crystal & space group & functional & calculated band gap [eV] \\
\hline
Cs$_2$ZrBrCl$_5$ & Cm & HSE06 & 4.56 \\